## Ir₃PdCa₆Sr₄ (P1)
SOGGA11 results
remark: doubtful: it includes the strain energy of another functional's geometry
formation energy referenced to the C2/m phases of Sr₂Ca₃Ir₂ and Sr₂Ca₃Pd₂: -10.60 meV/atom